First-principles data

crystal, space group, theory, elastic constant C33 [GPa], elastic constant C44 [GPa], highest zone-centre vibration of the computed cell [cm⁻¹], Poisson's ratio (Hill average), longitudinal speed of sound in a polycrystal [km/s], transverse speed of sound in a polycrystal [km/s]
rhombohedral Sr₃Sc₄O₉, "R-3m, No. 166", DFT (PBEsol), 289.0, 39.31, 766.5, 0.292, 6.846, 3.708